First-principles data

LAK on r²SCAN geometries predicts that a Ga atom (bonded to 4 O at 1.80 to 1.87 Å) in underdense amorphous InGaZnO4 of density 5.53 g/cm³ (non-defective cell, melt-quench realization 4) (remark: such values missed their lab check; a learned potential made the glass; the sign means little, as η is near 1) has a ⁷¹Ga quadrupole coupling constant (C_Q) of -17.6 MHz. HSE06 on r²SCAN geometries predicts that a Ga atom (bonded to 5 O; to 6 O without the defect; 2.80 Å from the defect) at interstitial H (charge -1; as a hydroxyl; nearest metals Ga at 2.4 Å, Ga at 2.7 Å, In at 2.7 Å, Ga at 2.8 Å and Ga at 3.1 Å) in amorphous phase of In-Ga-Zn-O with 2:1:1 cation stoichiometry (remark: such values missed their lab check; a learned potential made the glass; the structure isn't a minimum in HSE06; it may ionize in a larger cell; metals trap two of the electrons, and in HSE06 such forms are almost never as stable as charge +1) has a ⁷¹Ga quadrupole coupling constant (C_Q) of -17.4 MHz. r²SCAN with semicore states predicts that a Ga atom (bonded to 4 O at 1.79 to 1.97 Å) in Ga2O3 in the amorphous state (non-defective cell, melt-quench realization 2) (remark: such values missed their lab check; a learned potential made the glass) has a ⁷¹Ga quadrupole coupling constant (C_Q) of 37.5 MHz. HSE06 on r²SCAN geometries gives a Ga atom (bonded to 4 O; 2.59 Å from the defect) at interstitial H (charge -1; as H on metal; nearest metals Ga at 1.6 Å, Zn at 2.1 Å, Ga at 2.6 Å, Zn at 2.7 Å and Ga at 3.1 Å) in amorphous phase of In-Ga-Zn-O with 1:1:2 cation stoichiometry (remark: such values missed their lab check; a learned potential made the glass; usually not the lowest form at this charge) a ⁷¹Ga quadrupole coupling constant (C_Q) of 26.2 MHz. LAK on r²SCAN geometries predicts that a Ga atom (bonded to 4 O; 2.37 Å from the defect) at an O vacancy holding two H (charge +2; as one H on metal and a hydroxyl; the missing O was bonded to 2 In and 1 Ga; nearest metals Ga at 1.9 Å, In at 2.1 Å, In at 2.2 Å, Ga at 3.2 Å and Ga at 3.2 Å) in amorphous phase of In-Ga-Zn-O with 1:3:2 cation stoichiometry (remark: such values missed their lab check; a learned potential made the glass) has a ⁷¹Ga quadrupole coupling constant (C_Q) of -19.4 MHz.